Computed values

compound & symmetry & case & theory & result \\
\hline
Ti$_{4}$MoFe$_{3}$ & P4/mmm, tetragonal & 57Fe Mössbauer spectrum & DFT-r2SCAN & mean isomer shift against α-iron -0.25 mm/s \\
Hf$_{4}$Ag$_{3}$Au & P4mm, tetragonal & - & DFT-r2SCAN & states at Fermi level with spin-orbit coupling 0.48 per eV per atom \\
V3Mn2Ru & P4/mmm & - & DFT-r2SCAN & wavelength (dip in reflectance) 480 nm; reflectance (dip in reflectance) 50 % \\
Hf$_{4}$PSe$_{5}$ & C2/m, monoclinic & - & DFT-r2SCAN & electrons per atom (filled shells, Hf 5d) 2.9; electrons per atom (filled shells, P 3p) 3.8; band centre from the Fermi level (filled shells, P 3p) -4.85 eV; electrons per atom (filled shells, Se 4p) 4.5; band centre from the Fermi level (filled shells, Se 4p) -3.62 eV \\
Sc$_{5}$Ru$_{6}$Si & Immm, orthorhombic & - & DFT-r2SCAN & nearest neighbours (Ru–Si) 2.62 Å; nearest neighbours (Sc–Ru) 2.63 Å \\
Rh$_{4}$Zn$_{3}$Si & R-3m, rhombohedral & - & DFT-r2SCAN & mean Bader charge (Rh) -0.58 e; mean Bader charge (Zn) 0.50 e; mean Bader charge (Si) 0.84 e \\
V$_{6}$FeRh & Cmmm, orthorhombic & - & DFT-r2SCAN & nearest neighbours (V–Fe) 2.53 Å; nearest neighbours (V–V) 2.53 Å; nearest neighbours (V–Rh) 2.57 Å \\
Eu$_{2}$IrH$_{5}$ & I4mm, tetragonal & - & DFT-r2SCAN & magnetisation 1.55 T \\